Computed values

| Crystal | Case | Functional | Remark | BE(Mo 3d5/2) relative to the Fermi edge with single-line experimental calibration [eV] | XPS chemical shift of Mo 3d5/2 from the substrate component [eV] | Initial-state component of the Mo 3d5/2 binding energy shift with respect to the substrate line [eV] | Mo 3d5/2 XPS shift due to final-state effects, measured from the substrate's own peak [eV] |
|---|---|---|---|---|---|---|---|
| clean Mo(110) surface | surface Mo atom (bonded to 10 Mo, and to 3 C of the adsorbate; 0.1 Å above the adsorbate-free surface's top heavy atom) beside the adsorbed product of the step CoCp2 → Co(C5H5)* + C5H5*, θ = 0.89 nm⁻² | r2SCAN ΔSCF on r2SCAN+rVV10 geometries | its lab check passed, but had no case like this; the product may have lower forms | 227.78 | -0.11 | -0.01 | -0.10 |